{"formula": "Co3Sn7", "sg": "Im-3m", "case": "neutral Sn vacancy (7-fold site), 40-atom cell, Co-rich", "xc": "PBEsol", "remark": "doubtful", "formation energy [eV]": -0.14}